Ca-Ir-Ag-Sn compound Ca2Ir3AgSn4 (P-4m2) by r²SCAN -> CIE 1976 lightness 78, CIE 1976 a* coordinate 1, CIELAB b* 10, colour coordinate C* (CIELAB) 10
Ni-Rh-Al compound NiRhAl2 (P4/mmm) by r²SCAN -> CIE 1976 lightness 69, CIE 1976 a* coordinate 6, CIELAB b* 3, colour coordinate C* (CIELAB) 6
Ba-Pt-In compound Ba3Pt2In9 (Immm) by r²SCAN -> CIE 1976 lightness 80, CIE 1976 a* coordinate 1, CIELAB b* 2, colour coordinate C* (CIELAB) 2
B1 LuS by r²SCAN -> CIE 1976 lightness 91, CIE 1976 a* coordinate -2, CIELAB b* 27, colour coordinate C* (CIELAB) 27
Mg2Hf3Pt3 (P63/mcm) by r²SCAN -> CIE 1976 lightness 81, CIE 1976 a* coordinate -2, CIELAB b* 8, colour coordinate C* (CIELAB) 8
MgIr2Sn (P4/mmm) by r²SCAN -> CIE 1976 lightness 74, CIE 1976 a* coordinate 2, CIELAB b* 7, colour coordinate C* (CIELAB) 7
Zr2TaZn6 (P6/mmm) by r²SCAN -> CIE 1976 lightness 76, CIE 1976 a* coordinate 2, CIELAB b* 4, colour coordinate C* (CIELAB) 5
Sm-Tl compound Sm3Tl5 (Cmcm) by r²SCAN -> CIE 1976 lightness 80, CIE 1976 a* coordinate 1, CIELAB b* 1, colour coordinate C* (CIELAB) 1
Cu7Ag (P4/mmm) by r²SCAN -> CIE 1976 lightness 85, CIE 1976 a* coordinate 1, CIELAB b* 9, colour coordinate C* (CIELAB) 9
Pd8GaGe2 (C2/m) by r²SCAN -> CIE 1976 lightness 79, CIE 1976 a* coordinate 0.00, CIELAB b* 3, colour coordinate C* (CIELAB) 3
BaSc4In5 (P4/mmm) by r²SCAN -> CIE 1976 lightness 78, CIE 1976 a* coordinate -1, CIELAB b* 2, colour coordinate C* (CIELAB) 3
lanthanum aluminum germanide La3Al4Ge4 (C2/m) by r²SCAN -> CIE 1976 lightness 77, CIE 1976 a* coordinate 4, CIELAB b* 0.00, colour coordinate C* (CIELAB) 4
V-Fe-Rh compound VFe2Rh (P4/mmm) by r²SCAN -> CIE 1976 lightness 84, CIE 1976 a* coordinate -1, CIELAB b* 1, colour coordinate C* (CIELAB) 1
scandium tantalum boride ScTa2B6 (P6/mmm) by r²SCAN -> CIE 1976 lightness 77, CIE 1976 a* coordinate 1, CIELAB b* 3, colour coordinate C* (CIELAB) 3
vanadium ruthenium silicide VRu3Si (Cmcm) by r²SCAN -> CIE 1976 lightness 82, CIE 1976 a* coordinate -1, CIELAB b* -1, colour coordinate C* (CIELAB) 1
Hf-Ti-Fe-Co compound HfTiFeCo (F-43m) by r²SCAN -> CIE 1976 lightness 78, CIE 1976 a* coordinate 0.00, CIELAB b* -2, colour coordinate C* (CIELAB) 2
DyAuIn (P-62m) by r²SCAN -> CIE 1976 lightness 79, CIE 1976 a* coordinate 0.00, CIELAB b* 8, colour coordinate C* (CIELAB) 8
Sc-Rh-Pd-Cu compound Sc4RhPdCu2 (R-3m) by r²SCAN -> CIE 1976 lightness 68, CIE 1976 a* coordinate 4, CIELAB b* 14, colour coordinate C* (CIELAB) 14
Li-Ru-Sn compound LiRuSn4 (I4/mcm) by r²SCAN -> CIE 1976 lightness 78, CIE 1976 a* coordinate 0.00, CIELAB b* -1, colour coordinate C* (CIELAB) 1
Sb2Te3 (Fdd2) by r2SCAN+rVV10 -> CIE 1976 lightness 85, CIE 1976 a* coordinate -1, CIELAB b* 0.00, colour coordinate C* (CIELAB) 1
Y-Cu-Zn compound Y3Cu2Zn (P-3m1) by r²SCAN -> CIE 1976 lightness 71, CIE 1976 a* coordinate 0.00, CIELAB b* 7, colour coordinate C* (CIELAB) 7
Sr8P5Se (I-4) by r2SCAN+rVV10 -> CIE 1976 lightness 56, CIE 1976 a* coordinate 0.00, CIELAB b* -15, colour coordinate C* (CIELAB) 15
terbium cobalt carbide TbCoC2 (Amm2) by r²SCAN -> CIE 1976 lightness 65, CIE 1976 a* coordinate 2, CIELAB b* -7, colour coordinate C* (CIELAB) 7
La2NiRh3Sb4 (P-4m2) by r²SCAN -> CIE 1976 lightness 71, CIE 1976 a* coordinate 0.00, CIELAB b* 5, colour coordinate C* (CIELAB) 5
Au-Cu-Al compound Au2CuAl (I-4m2) by r²SCAN -> CIE 1976 lightness 84, CIE 1976 a* coordinate 2, CIELAB b* 6, colour coordinate C* (CIELAB) 7
dysprosium copper silicide DyCuSi (P63/mmc) by r²SCAN -> CIE 1976 lightness 76, CIE 1976 a* coordinate 6, CIELAB b* 22, colour coordinate C* (CIELAB) 23
yttrium platinum silicide Y2PtSi3 (Imm2) by r²SCAN -> CIE 1976 lightness 74, CIE 1976 a* coordinate -1, CIELAB b* -1, colour coordinate C* (CIELAB) 1
TiIrPtZn (I-4m2) by r²SCAN -> CIE 1976 lightness 78, CIE 1976 a* coordinate 0.00, CIELAB b* 0.00, colour coordinate C* (CIELAB) 0.00
tantalum vanadium boride TaV4B6 (Cmmm) by r²SCAN -> CIE 1976 lightness 77, CIE 1976 a* coordinate 1, CIELAB b* 3, colour coordinate C* (CIELAB) 3
hafnium aluminum germanide Hf2Al3Ge2 (C2/m) by r²SCAN -> CIE 1976 lightness 79, CIE 1976 a* coordinate 1, CIELAB b* 0.00, colour coordinate C* (CIELAB) 1
lanthanum rhodium platinum arsenide La2RhPt3As4 (P-4m2) by r²SCAN -> CIE 1976 lightness 74, CIE 1976 a* coordinate 1, CIELAB b* 2, colour coordinate C* (CIELAB) 2
Ir3Te4S2 (C2/m) by r²SCAN -> CIE 1976 lightness 73, CIE 1976 a* coordinate 1, CIELAB b* -4, colour coordinate C* (CIELAB) 4